Simulation summary

| Compound | System | Functional | Remark | Result |
|---|---|---|---|---|
| a free-standing (011) film of 8 cation layers cut from polar orthorhombic (Pca21) ZrO2 | polar axis c, with 1 × (F⁻ added on the positive face and O replaced by F on the negative face) per 38 Å² cell | HSE06 on r2SCAN+rVV10 geometries | not checked against measurements; rough, as the bare film leaves this phase | formation energy per surface charge pair from the bare film and HF, with H2O as byproduct (negative values are favorable) -1.645 eV |
| substrate-free Hf0.5Zr0.5O2 film with a thickness of 8 cation layers, cut parallel to the (001) plane of the polar Pca21 crystal | polar along c, Hf and Zr ordered in alternate layers, positive face with 2 adsorbed H2O minus 1 H⁺, negative face with 2 adsorbed H2O plus 1 H⁺, all per 26 Å² | one-shot HSE06 on r2SCAN+rVV10 orbitals and geometries | not checked against measurements; rough, as the bare film leaves this phase | cumulative H2O adsorption energy per cell on the initially bare film (negative if energetically favoured) -5.168 eV |